DFT results

We ran DFT-PBEsol on Al3VZr2 in R-3m (+2.4% strain along [0001], no Poisson relaxation) and found that its lowest optical phonon at the zone centre (negative if imaginary) is 128.3 cm⁻¹.

Experiment gives Se (P3121) a thermal conductivity of 2.04 W/(m K) (300 K), a thermal conductivity of 1.31 W/(m K) (gray (trigonal), in the basal plane, 298 K) and a thermal conductivity of 4.5 W/(m K) (along c, 300 K). We ran rVV10 on trigonal selenium in P3_121 and found that its lowest optical phonon at the zone centre (negative if imaginary) is 113.4 cm⁻¹, its mean lattice thermal conductivity at 300 K is 2.657 W/(m K), its lattice thermal conductivity across the c axis at 300 K is 1.559 W/(m K), its lattice thermal conductivity along the c axis at 300 K is 4.854 W/(m K) and its mean lattice thermal conductivity at 300 K with a single isotope of each element is 2.714 W/(m K).